When the gas-phase reaction Ag(Me-amd) → Ag + Me-amd (Me-amd: N,N'-dimethylacetamidinato) is calculated with r2SCAN-D4//PBE0-D3(BJ) (remark: not checked against measurements), the reaction enthalpy for bond cleavage at 298 K is 175.0 kJ/mol.
We ran r2SCAN-D4//PBE0-D3(BJ) on the gas-phase reaction ZrF4(thf) → ZrF4 + THF (thf: tetrahydrofuran) (remark: not checked against measurements) and found that its reaction enthalpy for bond cleavage at 298 K is 90.4 kJ/mol.